Calculations on ZrCoSi2 (space group R-3m) with PET-OMat-S (machine-learned potential) yield an elastic constant C44 of 94.04 GPa, a Poisson's ratio (Hill average) of 0.248, a longitudinal speed of sound in a polycrystal of 7.039 km/s, a transverse speed of sound in a polycrystal of 4.075 km/s and an elastic Debye temperature of 550.7 K.

Calculations on ZnTiN2 (zinc titanium nitride) (space group #122) with PET-OMAD-S (machine-learned potential) yield an elastic constant C44 of 73.79 GPa, a Poisson's ratio (Hill average) of 0.351, a longitudinal speed of sound in a polycrystal of 6.907 km/s, a transverse speed of sound in a polycrystal of 3.312 km/s and an elastic Debye temperature of 486.9 K.

With PET-OMat-S (machine-learned potential), we obtain for As1 Ba4 Sb1 (space group #123) an elastic constant C44 of 7.27 GPa, a Poisson's ratio (Hill average) of 0.298, a longitudinal speed of sound in a polycrystal of 2.869 km/s, a transverse speed of sound in a polycrystal of 1.539 km/s and an elastic Debye temperature of 144.8 K.

Calculations on Mg1 Se3 Sn1 (space group #148) with PET-OMat-S (machine-learned potential) yield an elastic constant C44 of 16.31 GPa, a Poisson's ratio (Hill average) of 0.333, a longitudinal speed of sound in a polycrystal of 3.965 km/s, a transverse speed of sound in a polycrystal of 1.986 km/s and an elastic Debye temperature of 225.7 K.

Calculations on AuCu2Zn (space group P4/mmm) with PET-OMAD-S (machine-learned potential) yield an elastic constant C44 of 64.99 GPa, a Poisson's ratio (Hill average) of 0.350, a longitudinal speed of sound in a polycrystal of 4.088 km/s, a transverse speed of sound in a polycrystal of 1.964 km/s and an elastic Debye temperature of 277.8 K.

Calculations on FeCu2Ga4 (space group I4/mmm) with PET-OMat-S (machine-learned potential) yield an elastic constant C44 of 50.67 GPa, a Poisson's ratio (Hill average) of 0.319, a longitudinal speed of sound in a polycrystal of 4.651 km/s, a transverse speed of sound in a polycrystal of 2.398 km/s and an elastic Debye temperature of 328.2 K.

Calculations on TiTa2Mo6 (space group P-31m) with DFT (PBEsol) yield an elastic constant C44 of 105.9 GPa, a Poisson's ratio (Hill average) of 0.333, a longitudinal speed of sound in a polycrystal of 5.633 km/s, a transverse speed of sound in a polycrystal of 2.819 km/s and an elastic Debye temperature of 375.4 K.

Calculations on W2Cu (space group P-3m1) with EAM (force field) yield an elastic constant C44 of 88.65 GPa, a Poisson's ratio (Hill average) of 0.308, a longitudinal speed of sound in a polycrystal of 4.721 km/s, a transverse speed of sound in a polycrystal of 2.488 km/s and an elastic Debye temperature of 333.7 K.

With PET-OMat-S (machine-learned potential), we obtain for O2 Se1 Sr2 Te1 Zn2 (space group #156) an elastic constant C44 of 21.51 GPa, a Poisson's ratio (Hill average) of 0.293, a longitudinal speed of sound in a polycrystal of 4.050 km/s, a transverse speed of sound in a polycrystal of 2.192 km/s and an elastic Debye temperature of 257.2 K.

Calculations on Cd1 Mg1 S5 Zn3 (space group #160) with MACE-MPA-0 (machine-learned potential) yield an elastic constant C44 of 20.58 GPa, a Poisson's ratio (Hill average) of 0.326, a longitudinal speed of sound in a polycrystal of 5.036 km/s, a transverse speed of sound in a polycrystal of 2.562 km/s and an elastic Debye temperature of 305.2 K.

Calculations on Al6 B1 In1 N8 (space group #156) with PET-MAD-S 1.6 (machine-learned potential) yield an elastic constant C44 of 89.85 GPa, a Poisson's ratio (Hill average) of 0.325, a Vickers hardness (empirical estimate) of 11.55 GPa, a longitudinal speed of sound in a polycrystal of 8.638 km/s, a transverse speed of sound in a polycrystal of 4.396 km/s and an elastic Debye temperature of 670.3 K.

Calculations on Ga2AlNAs2 (space group I-4m2) with PET-OMat-S (machine-learned potential) yield an elastic constant C44 of 55.06 GPa, a Poisson's ratio (Hill average) of 0.262, a Vickers hardness (empirical estimate) of 6.990 GPa, a longitudinal speed of sound in a polycrystal of 5.472 km/s, a transverse speed of sound in a polycrystal of 3.108 km/s and an elastic Debye temperature of 385.0 K.

Calculations on F6 Mo1 Sr1 (space group #149) with AM05 yield an elastic constant C44 of 16.38 GPa, a largest spin moment on one atom of 1.633 μB, a Poisson's ratio (Hill average) of 0.392, a longitudinal speed of sound in a polycrystal of 3.258 km/s, a transverse speed of sound in a polycrystal of 1.374 km/s and an elastic Debye temperature of 182.0 K.

With PET-MAD-S 1.6 (machine-learned potential), we obtain for Ag1 Al3 Sb2 Te2 (space group #115) an elastic constant C44 of 28.08 GPa, a Poisson's ratio (Hill average) of 0.305, a longitudinal speed of sound in a polycrystal of 4.007 km/s, a transverse speed of sound in a polycrystal of 2.123 km/s and an elastic Debye temperature of 226.9 K.

With PET-OMAD-S (machine-learned potential), we obtain for Hg3 Mg3 Se5 Te1 (space group #156) an elastic constant C44 of 11.89 GPa, a Poisson's ratio (Hill average) of 0.373, a longitudinal speed of sound in a polycrystal of 3.258 km/s, a transverse speed of sound in a polycrystal of 1.464 km/s and an elastic Debye temperature of 161.1 K.

With PET-MAD-S 1.6+D3(BJ) (machine-learned potential), we obtain for FrYS2 (space group P63/mmc) an elastic constant C44 of 18.22 GPa, a Poisson's ratio (Hill average) of 0.260, a longitudinal speed of sound in a polycrystal of 3.791 km/s, a transverse speed of sound in a polycrystal of 2.158 km/s and an elastic Debye temperature of 230.7 K.

Calculations on Ga1 In3 S6 (space group #146) with MACE-MPA-0 (machine-learned potential) yield an elastic constant C44 of 15.62 GPa, a Poisson's ratio (Hill average) of 0.373, a longitudinal speed of sound in a polycrystal of 4.749 km/s, a transverse speed of sound in a polycrystal of 2.135 km/s and an elastic Debye temperature of 257.3 K.

With PET-MAD-S 1.6 (machine-learned potential), we obtain for Al5 B1 N4 P2 (space group #156) an elastic constant C44 of 80.86 GPa, a Poisson's ratio (Hill average) of 0.249, a Vickers hardness (empirical estimate) of 14.14 GPa, a longitudinal speed of sound in a polycrystal of 9.643 km/s, a transverse speed of sound in a polycrystal of 5.571 km/s and an elastic Debye temperature of 802.2 K.

With GFN1-xTB (tight binding), we obtain for B4P2AsSb (space group P-4m2) an elastic constant C44 of 130.8 GPa, a Poisson's ratio (Hill average) of 0.192, a Vickers hardness (empirical estimate) of 17.27 GPa, a longitudinal speed of sound in a polycrystal of 7.990 km/s, a transverse speed of sound in a polycrystal of 4.932 km/s and an elastic Debye temperature of 683.2 K.

With MACE-MPA-0 (machine-learned potential), we obtain for Hf1 O3 Zn1 (space group #148) an elastic constant C44 of 16.32 GPa, a highest zone-centre vibration of the computed cell of 620.3 cm⁻¹, a Poisson's ratio (Hill average) of 0.423, a longitudinal speed of sound in a polycrystal of 4.777 km/s, a transverse speed of sound in a polycrystal of 1.743 km/s and an elastic Debye temperature of 258.2 K.

Calculations on Z-phase TaCrN with PET-OMat-S (machine-learned potential) yield an elastic constant C44 of 119.2 GPa, a Poisson's ratio (Hill average) of 0.274, a longitudinal speed of sound in a polycrystal of 6.531 km/s, a transverse speed of sound in a polycrystal of 3.644 km/s and an elastic Debye temperature of 539.3 K.

With PET-OMat-S (machine-learned potential), we obtain for WCo3In2 (space group P4/mmm) an elastic constant C44 of 82.23 GPa, a Poisson's ratio (Hill average) of 0.356, a longitudinal speed of sound in a polycrystal of 4.288 km/s, a transverse speed of sound in a polycrystal of 2.026 km/s and an elastic Debye temperature of 277.9 K.

With DFT (r2SCAN), we obtain for Bi1 In2 Sb1 (space group #122) an elastic constant C44 of 25.91 GPa, a Poisson's ratio (Hill average) of 0.287, a longitudinal speed of sound in a polycrystal of 3.225 km/s, a transverse speed of sound in a polycrystal of 1.762 km/s and an elastic Debye temperature of 175.7 K.

Calculations on Pb4CdS3Se2 (space group R3m) with MACE-MPA-0 (machine-learned potential) yield an elastic constant C44 of 24.95 GPa, a Poisson's ratio (Hill average) of 0.335, a longitudinal speed of sound in a polycrystal of 3.138 km/s, a transverse speed of sound in a polycrystal of 1.564 km/s and an elastic Debye temperature of 174.2 K.